Cs3Cu5O4 (C2/m) was studied in GGA-PBEsol, where its shear elastic modulus equals 9 GPa and its E-modulus equals 24 GPa. Within r²SCAN, tetragonal ordered Mg₀.₅Cd₀.₅S (P-4m2) is found to have a density of 3.48 g/cc, a formation energy ΔE_cp relative to the most competing phases of 17 meV per atom and an atomization energy per atom of 3.40 eV atom⁻¹. GaAlSb2 (I-42d) was studied in r2SCAN+rVV10, where its highest principal lattice thermal conductivity (LTC) at 300 K from an r2SCAN phonon BTE calculation equals 42.52 W m-1 K-1. Within Boltzmann equation in r2SCAN+U, monoclinic WO₂ (P2₁/c) (remark: without scattering by spins) is found to have a ratio of maximum to minimum directional lattice thermal conductivity at 300 K from the Boltzmann transport equation with r2SCAN+U of 1.79, a κ_lat along the lowest-conductivity axis (T = 300 K, BTE, r²SCAN+U) of 14.15 W m-1 K-1 and an average lattice thermal conductivity at 300 K (r2SCAN+U) of 21.4 W m-1 K-1. Within r²SCAN, monoclinic Cr₆HfGe₅As (Pm) is found to have a density of 7.90 g/cc, a formation energy ΔE_cp relative to the most competing phases of 70 meV per atom, an atomization energy per atom of 3.93 eV atom⁻¹ and a Fermi-level density of states of 0.55 per eV per atom. Within r2SCAN+rVV10, tetragonal ordered CdSe₀.₂₅S₀.₇₅ (P-4m2) is found to have a bulk modulus of 61 GPa. Pb3Bi2Te6 (Cmcm) was studied in derived from perturbation theory for the dielectric response (r2SCAN), where its refractive index for light polarised along the slowest principal axis equals 5.15 and its average Born effective charge of Bi equals 7.32 e. Within HSEsol, BeTe (F-43m) is found to have a computed smallest direct gap of 4.45 eV, a density of 5.17 g/cc and a formation energy ΔE_cp relative to the most competing phases of -501 meV per atom. When it is measured, the smallest direct gap is 4.1 eV (zinc blende, 300 K, optical reflection) and the density is 5.09 g/cm³ (zincblende, calculated density). Zn2SnSiAs4 (I-42m) was studied in HSE, where its computed band gap E_g equals 0.78 eV. monoclinic Ni₂Cs₂O₃ (C2/m) was studied in r²SCAN, where its density equals 4.14 g/cc, its formation energy ΔE_cp relative to the most competing phases equals 196 meV per atom and its atomization energy per atom equals 3.82 eV atom⁻¹. CuPt-ordered InAs₀.₅P₀.₅ (temperature: 300) was studied in r2SCAN+rVV10, where its κ_L,c(300 K) from DFT (r2SCAN) + phonon BTE equals 32.88 W m-1 K-1. Within r²SCAN, cubic PbCoPa (F-43m) is found to have a volume per atom of 22.0 A^3/atom. Within r2SCAN+rVV10, orthorhombic GaCdAsS (Pca2₁) is found to have a volume per atom of 23.6 A^3/atom. tetragonal Ga₂Te₃ (I-42d) (temperature: 600, bands: hse06, carriers: holes, doping: 19) was studied in AMSET without the carriers' screening of phonons (r2SCAN's bands fitted to HSE06's, with spin-orbit coupling), where its hole mobility at 600 K (AMSET) equals 18 cm²/Vs, its hole mobility μ_h at 600 K along the second-highest-mobility axis (AMSET) equals 22 cm²/Vs, its relative contribution of polar optical phonons to hole scattering in the pure crystal at 600 K equals 91 %, its intrinsic hole–polar-phonon scattering rate at 600 K equals 103.4 per ps, its μ_h (p = 10¹⁹ cm⁻³, 600 K, AMSET) equals 15 cm²/Vs and its AMSET electrical conductivity at 600 K for a hole concentration of 10¹⁹ cm⁻³ equals 24 S/cm. Within r²SCAN, tetragonal PdLiH (P4/mmm) is found to have a magnetization M of 0.00 μB per atom. monoclinic Ta₂Sc₂SrBa₃O₁₂ (P2₁/m) was studied in r²SCAN, where its formation energy equals -3.50 eV atom⁻¹. monoclinic Li₆C₃Cl₂ (P2₁/c) was studied in HSE, where its computed band gap E_g equals 3.21 eV. Ca3LaIr (P4/mmm) was studied in GGA-PBEsol, where its formation energy equals -0.25 eV atom⁻¹. orthorhombic AlNOF₄ (Cmcm) was studied in BSE on r2SCAN, where its X-ray linear dichroism (XLD) at the oxygen K edge equals 13.78 Mb and its BSE depth of the lowest-energy O K-edge XAS peak below the CBM equals 6.5 eV. perovskite NbCaO₃ (wavelength: 633, thickness: 10) was studied in r2SCAN, from the optical spectrum, where its intraband plasma energy ħω_p equals 3.64 eV. Ge5Si7As2 (P3m1) was studied in r2SCAN+D4, where its density equals 3.88 g/cc and its formation energy ΔE_cp relative to the most competing phases equals 36 meV per atom. Within r²SCAN, the (11-22) face of trigonal AlLuTeO₆ (P312) is found to have a surface energy per unit area of 1.50 J/m². Within HSE06 with independent particles, at long wavelengths, scheelite-type CrYO₄ (wavelength: 193) is found to have an independent-particle refractive index n(λ → ∞) from the HSE06 band structure of 2.18 and a long-wavelength birefringence in the independent-particle approximation with HSE06 bands of 0.115. Within HSE, SnSb2Te4 (P63mc) is found to have a computed smallest direct gap of 0.53 eV.